Zr3S3Se2Te in P3m1, -0.8% biaxial strain in the (0001) plane; r²SCAN+D3(BJ); average DOS within approximately ±0.2 eV of the Fermi level: 0.183 states/eV per atom; strain-induced change in total energy: 1.376 meV per atom; mean in-plane stress σ_∥ (positive = tensile): -1.006 GPa
Zr2Ti2GeSi in P4mm, +2% biaxial strain in the (001) plane, other dimensions held; HISS; average DOS within approximately ±0.2 eV of the Fermi level: 0.561 states/eV per atom; strain-induced change in total energy: 12.81 meV per atom; mean in-plane stress σ_∥ (positive = tensile): 5.939 GPa
SnCGe2 in P-4m2; r²SCAN (remark: doubtful); average DOS within approximately ±0.2 eV of the Fermi level: 0.360 states/eV per atom
NbMoAg2Al4 in P-4m2, on the lattice of NbMoCu2Al4; HSE06; average DOS within approximately ±0.2 eV of the Fermi level: 0.367 states/eV per atom
Hf3TaRh2 in P4/mmm; LDA; average DOS within approximately ±0.2 eV of the Fermi level: 0.656 states/eV per atom
Y2PtCu in Amm2; r²SCAN; average DOS within approximately ±0.2 eV of the Fermi level: 0.604 states/eV per atom; mean carrier speed at the Fermi energy: 4.389 10⁵ m/s; isotropically averaged Drude plasma energy: 4.037 eV; direction-averaged ρλ: 16.04 10⁻¹⁶ Ω m²
ZnPd5As in P4/mmm; SCAN; average DOS within approximately ±0.2 eV of the Fermi level: 0.397 states/eV per atom
Ca2N2F in C2/c; r²SCAN-L; average DOS within approximately ±0.2 eV of the Fermi level: 0.288 states/eV per atom
Ti3Ga5 in Pmmm; TM; average DOS within approximately ±0.2 eV of the Fermi level: 0.502 states/eV per atom
CoCu4Sn in F-43m; WC (remark: not the ground state); average DOS within approximately ±0.2 eV of the Fermi level: 0.873 states/eV per atom; spin polarisation near the Fermi level: -40.63 %
TiTaW2 in F-43m; PBEsol; average DOS within approximately ±0.2 eV of the Fermi level: 1.086 states/eV per atom; mean carrier speed at the Fermi energy: 5.447 10⁵ m/s; Hill shear modulus: 80.89 GPa; Hill Young's modulus E_H: 217.7 GPa; second-order elastic constant C11: 346.5 GPa; second-order elastic constant C12: 179.1 GPa
TaNi2 in Cmmm, on the lattice of TaRh2; HSE12; average DOS within approximately ±0.2 eV of the Fermi level: 0.646 states/eV per atom
Ti2InC in P6_3/mmc, +3.6% biaxial strain in the (10-10) plane; PBEsol; average DOS within approximately ±0.2 eV of the Fermi level: 0.334 states/eV per atom; strain-induced change in total energy: 34.12 meV per atom; mean in-plane stress σ_∥ (positive = tensile): 9.588 GPa
CuAu2 in C2/m, on the lattice of PdAu2; PBEsol; average DOS within approximately ±0.2 eV of the Fermi level: 0.289 states/eV per atom
La6MnZnN2 in I4/mmm, -2.4% biaxial strain in the (110) plane; HSE06; average DOS within approximately ±0.2 eV of the Fermi level: 0.562 states/eV per atom; spin polarisation near the Fermi level: -30.53 %; largest atomic spin magnetic moment: 4.772 μB
Pd2Pt2Al in C2/m, on the lattice of Ni2Pt2Al; TASK; average DOS within approximately ±0.2 eV of the Fermi level: 0.638 states/eV per atom